DFT results

[HSE06 hybrid DFT] Ni1 Sc1 Sn1(10-10) slab (space group P-62m), 18.5 Å film (remark: doubtful: it includes the strain energy of another functional's geometry): surface energy per unit area = 1.59 J/m^2
[DFT-LDA] Cu2 S3 Sn1(010) slab (space group Imm2), 5.7 Å film (remark: doubtful: it includes the strain energy of another functional's geometry): surface energy per unit area = 0.49 J/m^2
[DFT (PBEsol)] Ni2 Pd1 Ti2(100) slab (space group P4/mbm), 6.7 Å film: surface energy per unit area = 2.44 J/m^2
[SOGGA] NpSb2 (space group Cmce), (110) surface, 8.6 Å film (remark: doubtful: it includes the strain energy of another functional's geometry): surface energy per unit area = 0.88 J/m^2
[DFT (PBEsol)] Mg1 Se4 Si1 Tl2(100) slab (space group I-42m), 11.9 Å film: surface energy per unit area = 0.19 J/m^2
[HSE06 hybrid DFT] W3MoCr2 (space group P4/mmm), (110) surface, 6.5 Å film (remark: doubtful: it includes the strain energy of another functional's geometry): surface energy per unit area = 3.75 J/m^2
[MACE-MPA-0 (machine-learned potential)] CuGaSTe (space group Cc), (010) surface, 8.0 Å film: surface energy per unit area = 0.27 J/m^2
[DFT (PBEsol)] Ba1 Ca1 Cu1 O3(100) slab (space group C2/m), 6.2 Å film: surface energy per unit area = 0.58 J/m^2
[HSE03] In1 Ti3(111) slab (space group Pm-3m), 11.9 Å film (remark: doubtful: it includes the strain energy of another functional's geometry): surface energy per unit area = 1.80 J/m^2
[HISS] As2 B1 Rb3(110) slab (space group C2/c), 19.5 Å film (remark: doubtful: it includes the strain energy of another functional's geometry): surface energy per unit area = 0.21 J/m^2
[DFT-LDA] Al1 Co5 Ga4(110) slab (space group P4/mmm), 6.0 Å film (remark: doubtful: it includes the strain energy of another functional's geometry): surface energy per unit area = 2.18 J/m^2
[HSE06 hybrid DFT] Al5 Mn1 Pd4(101) slab (space group P4/mmm), 11.8 Å film (remark: doubtful: it includes the strain energy of another functional's geometry): surface energy per unit area = 1.71 J/m^2
[optB88-vdW] Cu2 Hf1 S3(010) slab (space group P2₁/m), 5.5 Å film (remark: doubtful: it includes the strain energy of another functional's geometry): surface energy per unit area = 0.84 J/m^2
[HSE06 hybrid DFT] BaNi2Si (space group P63/mmc), (10-10) surface, 13.9 Å film (remark: doubtful: it includes the strain energy of another functional's geometry): surface energy per unit area = 1.16 J/m^2
[DFT (PBEsol)] Au1 Ge1 La1 Sr1(110) slab (space group F-43m), 7.9 Å film: surface energy per unit area = 0.74 J/m^2
[rev-vdW-DF2] B2 LiTl(110) slab, 7.2 Å film (remark: doubtful: it includes the strain energy of another functional's geometry): surface energy per unit area = 0.58 J/m^2
[DFT (PBEsol)] Ga2 Sc1 Zn2(100) slab (space group I4/mmm), 7.8 Å film: surface energy per unit area = 1.41 J/m^2
[DFT-LDA] Cd3HgTe4 (space group P3m1), (11-20) surface, 4.6 Å film (remark: doubtful: it includes the strain energy of another functional's geometry): surface energy per unit area = 0.30 J/m^2
[HSE06 hybrid DFT] B2 N1 P1(110) slab (space group Pmc2₁), 7.5 Å film: surface energy per unit area = 0.49 J/m^2
[DFT (PBEsol)] Al1 Ba2 Pt2(10-11) slab (space group R-3m), 15.0 Å film (remark: doubtful: the cells may differ in a second way, such as a distortion that only some of them made, so their differences needn't come from the stated change): surface energy per unit area = 0.84 J/m^2
[r²SCAN+D3(BJ)-ATM] Ag2GeTe3 (space group Cmc21), (010) surface, 7.6 Å film: surface energy per unit area = 0.24 J/m^2
[HSE06 hybrid DFT] Al3 Co2 Ni1(101) slab (space group P4/mmm), 10.7 Å film (remark: doubtful: it includes the strain energy of another functional's geometry): surface energy per unit area = 2.67 J/m^2
[HISS] Cu3 Sn1(10-10) slab (space group P6₃/mmc), 14.3 Å film (remark: doubtful: it includes the strain energy of another functional's geometry): surface energy per unit area = 1.05 J/m^2
[r²SCAN+D3(BJ)] Ag1 In5(010) slab (space group Cmmm), 13.1 Å film: surface energy per unit area = 0.52 J/m^2